DFT results

Formula & Symmetry & Case & Theory & Remark & Result \\
\hline
BaSr3Ir & Cmc2_1 & - & r²SCAN+rVV10 & - & exfoliation energy 42.7 meV/Å²; exfoliation energy 259 meV/atom; layer states at Fermi level 0.84 per eV per atom; layer work function 2.48 eV; layer thickness between outermost nuclei 4.94 Å \\
layered perovskite Sr2VO4 & - & (101) facet, half a plane of O termination above Sr & r2SCAN & - & surface energy 1.2 J/m2 \\
4H-silicon carbide & - & B–N complex (B_C–N_C) & HSE06 & - & binding energy (positive if they attract) (B_C(0) + N_C(+1) → B_C–N_C(+1)) 0.13 eV; binding energy (positive if they attract) (B_C(-1) + N_C(+1) → B_C–N_C(0)) 0.52 eV \\
SrNb4O6 & P4/mmm & (Nb_Sr + Sr_Nb) defect complex, charge: 0 & r2SCAN & ends as another defect, in which an exchanged atom lies far from the site that it was given & energy to exchange two nearby atoms 4.74 eV \\
Be2GeSiP4 & I-4 & - & r²SCAN with HSE06 band edges & - & p type limit above valence band -0.09 eV; n type limit below conduction band -0.38 eV \\
ScZr5N4 & C2/m & (20-1) facet, half a plane of Zr termination above Zr and 2 N & r2SCAN & - & surface energy 2.4 J/m2 \\
magnesium thiogallate & C2/c & (100) facet, S termination above half a plane of S, S, Ga, 2 Ga, half a plane of S and 2 S & r2SCAN & - & outer atoms move out from slab middle (S) -0.17 Å \\
SrSi7P10 & P1 & P-site vacancy (V_P), site at 0.55 0.16 0.91, multiplicity 1, Wyckoff letter a & DD-RSH-CAM & - & transition level above valence band (+1/0) 0.86 eV; transition level below conduction band (+1/0) 0.50 eV; transition level above valence band (0/-1) 1.12 eV; transition level below conduction band (0/-1) 0.24 eV \\
Y4Mg3Ru2 & P2/m & (001) surface, ending in Mg over Y & r2SCAN & - & tensile surface stress averaged over directions 1.5 N/m \\
In2Se2S & I41md & (101) surface, ending in half a plane of In over S, from the bulk band edges & HSE06 & - & electron affinity 4.3 eV \\
Heusler Pd2HfAl & Fm-3m & (100) facet, 2 Pd termination above HfAl & r2SCAN & - & work function 4.5 eV \\
SnP2O3Cl8 & P-1 & (100) facet, Cl termination above Cl and Cl, from the bulk band edges & HSE06 & - & electron affinity 3.2 eV \\
thallium lead iodide & Cmcm & (010) facet, half a plane of Tl termination above 2 I & r²SCAN+rVV10 & - & surface energy 0.2 J/m2 \\
Mn2FeAl & Imm2 & (011) facet, Mn termination above Mn and Fe & r2SCAN & - & work function 3.7 eV \\
MnCo5Al6 & Cmmm & (010) facet, Co2Al2 termination above MnCoAl2 & r2SCAN & - & outer atoms move out from slab middle (Al) 0.10 Å \\
barium hexafluorostannate & R-3 & Al incorporated on the Sn sublattice (Al_Sn) & DD-RSH-CAM & further charges may be stable & transition level above valence band (0/-1) 4.51 eV; transition level below conduction band (0/-1) 7.28 eV \\